Within MACE-MPA-0 (machine-learned potential), a CoAgAl(110) slab (space group I4mm, #107) (8.2 Å film) is found to have a surface energy of 1.40 J/m².